reconstructed amorphous InGaZnO4 with OH, then OH replaced by Cl at 3.4 per nm², recoil ejection of Zn from the surface, kick along the outward normal to the Zn atom, which has 3 Zn-O and 1 Zn-Cl bonds to the surface and lies 1.79 Å below the highest atom, 1.16 nm² cell at 0 K, one trajectory after a recoil of 14.59 eV, the departing fragment being the kicked atoms with any ligands that hung on them, less any that have broken away | r2SCAN molecular dynamics (remark: a learned potential made the glass) | rise of the departing fragment (at 8.22 fs): 0.53 Å | rise of the departing fragment (at 16.91 fs): 1.07 Å | rise of the departing fragment (at 24.41 fs): 1.51 Å | rise of the departing fragment (at 33.41 fs): 2.00 Å | rise of the departing fragment (at 43.91 fs): 2.54 Å | rise of the departing fragment (at 54.41 fs): 3.03 Å